Simulation summary

IrSi in Pnma, interstitial I, another low site, I takes a site of Si and pushes that atom out, I next to 6 Ir and 2 Si, host Si displaced off the lattice sites, 0.12 Å from the nearest ideal Si site
functional: PBEsol on rescaled r2SCAN geometries
remark: not checked against measurements; the lowest interstitial has a host atom off its site, which may take a high barrier to reach; the small cell strains the interstitial, raising its energy
ΔE without ZPE vs. the lowest-energy r2SCAN site (I next to 6 Ir and 3 Si, host Si off-lattice): 0.01 eV

beta-Ga2O3 in C2/m, vanadium (V, which isn't a vacancy) on Ga's site, on the Ga site with 6 O neighbours at a mean 2.00 Å, net spin 0 μB at charge +2 and 1 μB at charge +1, in a metastable form at charge +2
functional: DD-r2SCAN
(+2/+1) double donor level above the valence band: 1.38 eV
(+2/+1) double donor level below the conduction band: 4.16 eV

reaction Ru(dmpd)2* → Ru(CH3C(CH)CHC(CH2)CH3)(dmpd)* + H* on Ru(0001) precovered with 0.6 dmpd per nm², 1.59 nm² cell, dmpd: 2,4-dimethylpentadienyl
functional: harmonic transition-state theory on optB88-vdW//rev-vdW-DF2
remark: the same calculation in rev-vdW-DF2 missed its lab check on clean surfaces' barriers; may be too fast, as any rise to the separated fragments isn't counted
log10 of the rate constant of the forward reaction in s⁻¹ at 200 °C: 11.8
log10 of the rate constant of the forward reaction in s⁻¹ at 300 °C: 12.1
log10 of the rate constant of the forward reaction in s⁻¹ at 400 °C: 12.3

periclase (MgO), scandium-hydrogen pair (Sc_Mg–H_i), charge +1, spin 1/2, about C3v symmetry, nucleus: O with 1 H at 1.98 Å, 5 Mg at 2.08 to 2.23 Å and 1 Sc at 2.13 Å, 1.98 Å from the atom with the most spin, mean of 3 alike
functional: r2SCAN on HSE06 geometries
remark: this charge is never the stable one; in a test radical the isotropic part was over 25% off the all-electron value
¹⁷O isotropic hyperfine coupling constant: -59.4 MHz
anisotropic ¹⁷O hyperfine coupling constant b (A∥ = a + 2b): -16.9 MHz

monoclinic (P21/c) Hf0.5Zr0.5O2 with Ba on 3.12% of the cation sites and compensating vacancies on 1.56% of the O sites, clamped to the polar phase's (001) plane at +1% biaxial strain, in its own lowest orientation, one quasi-random Zr16Hf15BaO63 cell
functional: r2SCAN meta-GGA
remark: not checked against measurements
relative energy with respect to the ferroelectric Pca2_1 film: -34.6 meV per formula unit

water attack facilitated by NH3(aq) on the SiN_x model cluster Si(NH2)(OH)2-NH2 with rupture of the Si–N bond, 1 M etchant, 3 more waters treated explicitly, associative channel
functional: LC-ωPBE-D3(BJ)/SMD//B3LYP-D4
remark: this method missed its lab check; ωB97M-V's Si-N barriers are far below those from measured etch rates
Gibbs free energy barrier at 25 °C (largest rise from the reactants or any preceding minimum): 50.9 kJ/mol
log10 of the reaction rate per bond in 1/s from the Eyring equation at 25 °C with 1 M etchant: 3.9

InP in F-43m, interstitial Li at the P core of the 30° Shockley partial, Burgers vector 1/6⟨112⟩, line along ⟨110⟩, glide plane (111), core structure: glide set, with its core atoms paired along the line, one defect per 16.7 Å of line
functional: HSE06 on r2SCAN geometries
remark: not checked against measurements
ground-state charge of the core-segregated defect with E_F at the middle of the band gap: 1 e
equilibrium charge state q in the bulk for E_F = E_VBM + E_g/2: 1 e

beta-Si3N4, germanium-germanium pair (GeSi–GeSi), total magnetic moment 1 μB for q = -1 and 0 μB for q = -2, metastable configuration at q = -1
functional: HSE06 hybrid DFT
remark: it has rearranged away from the named sites; one charge is never the lowest (negative U); from an extrapolated curve; such barriers missed their lab check, and real ones can be far lower
hole capture barrier E_b (classical, CCD, initial charge state q = -2): 1.55 eV

non-crystalline Nb2O5, reaction Nb-O + HF → Nb-F + H-O of one molecule with one Nb-O bond, reaction product for a single bond of length 3.99 Å selected for low TS energy, target Nb bound to 6 O, departing O bound to 2 Nb at 55° and 167° from the bond
functional: r2SCAN+rVV10
remark: a learned potential made the glass; other bonds change too; the molecule falls apart with no barrier; the attacked bond doesn't fully break
partial charge of the attacked niobium from Bader analysis: 2.92 e
Bader charge of the leaving oxygen: -1.24 e
partial charge (Bader) on the molecule's F: -0.67 e
Bader charge on the transferred H atom: 0.68 e

one adsorbed Al atom on a (111)-oriented Ag substrate compressed by 3% along both in-plane directions
functional: transition-state theory on r2SCAN+rVV10
remark: not checked against measurements; the prefactor is assumed, and may be tenfold off
surface exchange rate per path for the adatom at 25 °C: 40 s⁻¹
surface exchange rate per path for the adatom at 100 °C: 5900 s⁻¹
surface exchange rate per path for the adatom at 250 °C: 1.7e+06 s⁻¹
surface exchange rate per path for the adatom at 400 °C: 4.1e+07 s⁻¹

missing As atom with added F near the Al2O3-on-As-terminated-In0.5Ga0.5As(001) interface, d = 1.1 Å into In0.5Ga0.5As, interface 1: upper As-term. In0.5Ga0.5As(001)/Al2O3
functional: TASK
remark: one site in one model; the same calculation in HSE06 missed its lab check
Fermi level position above the In0.5Ga0.5As VBM where the stable charge state changes between +2 and 0: 0.37 eV

a-InGaZnO (In:Ga:Zn = 3:2:1), Ga atom (bonded to 4 O; 2.95 Å from the defect) (the lower in coupling of 2 such) at an O vacancy (charge +2; the missing O was bonded to 1 In and 2 Ga; nearest metals Ga at 1.7 Å, In at 2.3 Å, Ga at 2.9 Å, Ga at 3.0 Å and In at 3.5 Å)
functional: r2SCAN meta-GGA
remark: such values missed their lab check; a learned potential made the glass; the sign means little, as η is near 1
C_Q(⁷¹Ga): -13.1 MHz
EFG tensor asymmetry: 0.97

V_O near an interface of the Al-doped HfO2/SiO2/Si(001) stack, 2.3 Å into the amorphous SiO2 from interface 2, the first interface of SiO2 with HfO2, total charge 0, reaction: Si-Si + H2 → Si-H + H-Si
functional: HSE06 + transition-state theory with a kT/h prefactor
remark: one path at one site in one model; an end point may not be fully relaxed; the path dips below its start; not checked against measurements
decadic logarithm of the forward rate constant in 1/s, corrected for zero-point energy, at 125 °C: -10.8
decadic logarithm of the forward rate constant in 1/s, corrected for zero-point energy, at 400 °C: -0.9

the reaction Ti(CH3NCH2)(N(CH3)2)3* → Ti(N(CH3)2)3* + CH3NCH2* on Si/Ti-terminated C54-TiSi2(131) (axes a < b < c)
functional: RPBE//rev-vdW-DF2
energy barrier for the surface reaction from the adsorbed initial state: 0.25 eV

aqueous-phase Si–Cl cleavage through NH3 attack on a Si(SiH3)3–Cl cluster representing silicon after halogen etching, 1 M etchant, 3 more waters treated explicitly, associative channel
functional: DLPNO-CCSD(T)/CBS//B3LYP-D4 plus ωB97M-V/SMD solvation
remark: this method missed its lab check; rough, as its top isn't a saddle
Gibbs free energy barrier at 25 °C (largest rise from the reactants or any preceding minimum): 48.8 kJ/mol
log10 of the reaction rate per bond in 1/s from the Eyring equation at 25 °C with 1 M etchant: 4.3

gas-phase reaction [Ca(OMe)2]2 → 2 Ca(OMe)2
functional: a collision-limit estimate on ωB97M-V//PBE0-D3(BJ)
remark: not checked against measurements
common logarithm of an upper bound on the high-pressure-limit rate constant in s⁻¹ at 200 °C: -7.1
common logarithm of an upper bound on the high-pressure-limit rate constant in s⁻¹ at 300 °C: -2.6
common logarithm of an upper bound on the high-pressure-limit rate constant in s⁻¹ at 400 °C: 0.6

reaction AlH3(N(CH3)3)* → AlH3* + N(CH3)3* on Al-terminated θ-CuAl2(001) precovered with 3.3 (Cp) per nm², supercell area of 1.83 nm²
functional: harmonic transition-state theory on optB88-vdW//rev-vdW-DF2
remark: the same calculation in rev-vdW-DF2 missed its lab check on clean surfaces' barriers; the surface itself rearranges; an adsorbed state may be short-lived; the barrier may be far too high, as the path may not begin at the reactant's lowest pose; the saddle has no imaginary mode on a rigid slab; the layer rearranges into a higher form than its reference, and a lower one may exist; the search may have missed a lower arrangement of the layer; may be too fast, as any rise to the separated fragments isn't counted
log10 of the rate constant of the forward reaction in s⁻¹ at 200 °C: 3.6
log10 of the rate constant of the forward reaction in s⁻¹ at 300 °C: 5.3
log10 of the rate constant of the forward reaction in s⁻¹ at 400 °C: 6.5

molecular O2 trapped interstitially in an amorphous In/Ga/Zn oxide, In:Ga:Zn = 1:3:2
functional: HSE06 (relaxed in HSE06)
remark: a learned potential made the glass; not checked against measurements; it may sooner change its charge at most sites; a lower hop is often missed; one hop doesn't show how mobile it is; the sites that gave a value needn't be typical
σ of the lowest single-hop migration energy E_m of O2 over void-adjacent sites (q = 0): 1.19 eV

step H2* + F* → HF* + H* on Rh(111) with a preadsorbed F coverage of 11.9 nm⁻², supercell area of 1.01 nm²
functional: harmonic transition-state theory on optB88-vdW//rev-vdW-DF2
remark: the same calculation in rev-vdW-DF2 missed its lab check on clean surfaces' barriers
log10 of the forward rate constant in site⁻¹ s⁻¹ at 200 °C and unit coverages: 10.3
log10 of the forward rate constant in site⁻¹ s⁻¹ at 300 °C and unit coverages: 10.7
log10 of the forward rate constant in site⁻¹ s⁻¹ at 400 °C and unit coverages: 10.9

zinc-blende GaP in F-43m, vacancy of Ga next to interstitial H, charge -1, spin 1/2, about Cs symmetry, nucleus: H with 1 P at 1.42 Å, part of the defect, 2.98 Å from the atom with the most spin
functional: DD-PBE0 on HSE06 geometries
isotropic ¹H HFCC a_iso: 0.49 MHz
¹H anisotropic hyperfine constant b (A∥ = a + 2b): 2.08 MHz
site spin magnetisation (Voronoi-cell integration): 0.018 electrons

amorphous InZnO_x (In/Zn = 2/1), Zn atom (neighbours O at 1.94, 1.96, 2.06 and 2.10 Å; nearest metal Zn at 2.93 Å; 3.77 Å from the defect) at interstitial H (charge +1; as a hydroxyl; nearest metals Zn at 2.4 Å, In at 2.5 Å, Zn at 2.5 Å, In at 2.9 Å and Zn at 3.1 Å)
functional: LAK ΔSCF on r2SCAN geometries
remark: not checked against measurements; a learned potential made the glass; without the cell's charged background, about 0.2 eV higher per unit of positive charge
E_B(Zn 2p) − ⟨E_B(Zn 2p, defect-free film)⟩: 0.30 eV

bare hexagonal La2O3(0001), O atom (bonded to Mo, and to La of the surface; one of 2 alike) of intact adsorbed MoO2Cl2, coverage 0.83 per nm²
functional: r2SCAN ΔSCF on r2SCAN+rVV10 geometries
remark: not checked against measurements; a little less sure, as it converged slowly
O 1s core-level shift (CLS) from the line of O bound to Mo in gas-phase MoO2Cl2: -2.96 eV
final-state component ΔE_final of the O 1s shift from O bonded to Mo in MoO2Cl2 gas: -1.46 eV

C in Fd-3m, Ba on C's site, charge -2, no free-carrier scattering, 1e20 defects/cm³, 300 K, relaxation-time approximation
functional: HSE06 (partly with r2SCAN force constants) + T-matrix and Boltzmann transport
remark: the same calculation in r2SCAN missed its lab check on dopants that give free carriers; from a small supercell, whose images affect the defect strongly
frequency at which the cumulative κ_L reaches 50% of its total: 12 THz
phonon MFP Λ at κ_cum/κ_L = 50%: 150 nm

Si2N2O in Cmc21, nitrogen-oxygen pair (NO–ON), charge +1, spin 1/2, about C1 symmetry, nucleus: N with 3 Si at 1.71 to 1.73 Å, 2.76 Å from the atom with the most spin
functional: PBEsol on HSE06 geometries
¹⁴N Fermi contact hyperfine constant: 0.90 MHz
¹⁴N anisotropic hyperfine constant b (A∥ = a + 2b): 3.22 MHz
¹⁴N quadrupole coupling constant e²qQ/h: -1.62 MHz
site spin magnetisation (Voronoi-cell integration): 0.060 electrons